Computed values

HfTiO4 (P-4m2) by MACE-MPA-0+D3(BJ) (machine-learned potential) => volume 10.4 Å³ per atom